First-principles data

| Compound | Symmetry | System | Method | Electron affinity χ [eV] |
|---|---|---|---|---|
| LaRhS3 | Pnma | (001) surface, ending in S over La, from the bulk band edges | HSE06 | 3.78 |